- solid In2(C6H14NO)2(Me)4 (C6H14NO has SMILES CNCC(C)(C)C[O-]), hypothetical P21/c molecular crystal with 2 formula units in the primitive cell, packing taken from the Al analog: rev-vdW-DF2 mean In–O bond distance 2.236 Å, mean In–C bond distance 2.182 Å, mean In–N bond distance 2.495 Å, smallest intermolecular C–H separation 2.40 Å, shortest intermolecular H···H distance 2.14 Å, smallest intermolecular N–C separation 3.33 Å
- solid In(hfac)3, molecular crystal, space group P21/c, 4 formula units per primitive cell, hypothetical packing copied from the Cr analogue: rev-vdW-DF2 mean In–O bond distance 2.158 Å, smallest intermolecular F–C separation 2.89 Å, shortest intermolecular F···F distance 2.70 Å, smallest intermolecular F–H separation 2.56 Å, smallest intermolecular In–F separation 3.98 Å
- a-In-Y-O with an In:Y atomic ratio of 5:1: r²SCAN (remark: a learned potential made the glass; not checked against measurements) mean In-O bond distance 2.185 Å, mean Y-O bond distance 2.367 Å, mean CN(In) 5.57, mean CN(Y) 6.80, mean CN(O) 3.85
- amorphous In-Al-Zn-O (In:Al:Zn = 1:1:1): r²SCAN (remark: a learned potential made the glass; not checked against measurements) mean In-O bond distance 2.172 Å, mean Al-O bond distance 1.796 Å, mean Zn-O bond distance 2.008 Å, mean CN(In) 5.31, mean CN(Al) 4.24, mean CN(Zn) 4.14
- solid In(dmap)2(Me), hypothetical P-1 molecular crystal with 2 formula units in the primitive cell, packing taken from the Ga analog: rev-vdW-DF2 mean In–O bond distance 2.102 Å, mean In–C bond distance 2.163 Å, mean In–N bond distance 2.400 Å, smallest intermolecular O–H separation 2.24 Å, smallest intermolecular C–H separation 2.82 Å, shortest intermolecular H···H distance 2.31 Å
- amorphous InGaZnO4: r²SCAN (remark: a learned potential made the glass) mean In-O bond distance 2.178 Å, mean Ga-O bond distance 1.890 Å, mean Zn-O bond distance 2.019 Å, mean CN(In) 5.47, mean CN(Ga) 4.34, mean CN(Zn) 4.27
- amorphous In-Al-Zn-O (In:Al:Zn = 3:1:2): r²SCAN (remark: a learned potential made the glass; not checked against measurements) mean In-O bond distance 2.184 Å, mean Al-O bond distance 1.785 Å, mean Zn-O bond distance 2.014 Å, mean CN(In) 5.50, mean CN(Al) 4.15, mean CN(Zn) 4.18
- solid In(C5H6ClO2)3 (C5H6ClO2 has SMILES CC(=O)C(Cl)=C(C)[O-]), hypothetical C2/c molecular crystal with 2 formula units in the primitive cell, packing taken from the Fe analog: rev-vdW-DF2 mean In–O bond distance 2.157 Å, smallest intermolecular Cl–H separation 2.72 Å, smallest intermolecular O–H separation 2.53 Å, shortest intermolecular H···H distance 2.24 Å, smallest intermolecular In–C separation 4.10 Å
- a-In-Hf-O with an In:Hf atomic ratio of 5:1: r²SCAN (remark: a learned potential made the glass; not checked against measurements) mean In-O bond distance 2.194 Å, mean Hf-O bond distance 2.135 Å, mean CN(In) 5.70, mean CN(Hf) 6.35, mean CN(O) 3.67